Calculated properties

Compound	System	Functional	Remark	Result
reaction MoH2(Cp)* → MoH2* + (Cp)* on Mo(111)	-	optB88-vdW//rev-vdW-DF2	the same calculation in rev-vdW-DF2 missed its lab check	reaction barrier measured from the adsorbed reactant 0.90 eV
dissociation of adsorbed SiHSiH into 2 adsorbed SiH on Ru(10-11)	-	rev-vdW-DF2	this method missed its lab check; an adsorbate has partly split	reaction barrier measured from the adsorbed reactant 0.72 eV
surface reaction CH3C_ads → CH2C_ads + H_ads on single-crystal Ir(111)	-	optB88-vdW//rev-vdW-DF2	the same calculation in rev-vdW-DF2 missed its lab check	reaction barrier measured from the adsorbed reactant 1.02 eV
the reaction BC* → B* + C* on Al-terminated RuAl(100)	-	RPBE//rev-vdW-DF2	-	reaction barrier measured from the adsorbed reactant 1.96 eV
dissociation of adsorbed AlClF2 into AlClF* and F* on Al-terminated Al3Ti(110)	-	rev-vdW-DF2	this method missed its lab check	reaction barrier measured from the adsorbed reactant 0.65 eV; energy of the activated complex relative to the reactant in the gas phase -1.54 eV
surface reaction CCHCHCHCC_ads → CHCHCHC_ads + C2_ads on tetragonal WSi2(112), Si termination	-	rev-vdW-DF2	this method missed its lab check	reaction barrier measured from the adsorbed reactant 1.79 eV
reaction RhCp(CO)2* → RhCp(CO)* + CO* on Rh(111) precovered with 5.1 O per nm²	surface cell area 1.57 nm²	r²SCAN+rVV10//rev-vdW-DF2	the same calculation in rev-vdW-DF2 missed its lab check on clean surfaces' barriers; the saddle has no imaginary mode on a rigid slab; the slab's lower magnetic state isn't used	reaction barrier measured from the adsorbed reactant 0.04 eV; energy of the activated complex relative to the reactant in the gas phase -3.17 eV; ΔETS relative to the clean surface (gas-phase reference for both) 0.43 eV
the reaction Ni(CO)4* → Ni(CO)3* + CO* on Al/Ni-terminated NiAl(110) precovered with 6.4 CO per nm²	0.94 nm² cell	RPBE//rev-vdW-DF2	the reactant is unbound in this method, so this means little	reaction barrier measured from the adsorbed reactant 1.80 eV